Task: estimate the r2SCAN+rVV10 result for a free-standing (101) film of 8 cation layers cut from non-polar orthorhombic (Pbcn) Hf0.5Zr0.5O2 (indexed on a 4.9 × 5.7 × 5.2 Å cell, Hf and Zr in alternate planes, with 2 H2O taken up on each face per 41 Å² cell) (remark: not checked against measurements; it may have no barrier to the lower form; sensitive to the arrangement of H; only metastable).
Answer: expansion (+) or contraction (−) of the 7–8 cation layer spacing relative to bulk (numbering starts at the face with the higher vacuum level) -7.2 %

Task: estimate the r2SCAN+rVV10 result for a free-standing (100) film of 8 cation layers cut from tetragonal (P42/nmc) ZrO2 (indexed on a 3.6 × 3.6 × 5.2 Å cell, 2×1 cell, bare) (remark: this method missed its lab check; it may have no barrier to the lower form; only metastable).
Answer: expansion (+) or contraction (−) of the 7–8 cation layer spacing relative to bulk (numbering starts at the face with the higher vacuum level) -16.2 %

Q: What does r2SCAN+rVV10 give for a freestanding 10-cation-layer (010) slab cleaved from bulk C2/m β-Ga2O3 (indices referred to a 12.2 × 3.0 × 5.8 Å cell, 2 × (2 N substituting for 3 O) per 69 Å² surface cell on each side) (remark: not checked against measurements; it may have no barrier to the lower form; only metastable)?
A: The expansion (+) or contraction (−) of the 7–8 cation layer spacing relative to bulk (numbering starts at the face with the higher vacuum level) is -4.4 %, the expansion (+) or contraction (−) of the 8–9 cation layer spacing relative to bulk (numbering starts at the face with the higher vacuum level) is 6.1 % and the expansion (+) or contraction (−) of the 9–10 cation layer spacing relative to bulk (numbering starts at the face with the higher vacuum level) is -25.6 %.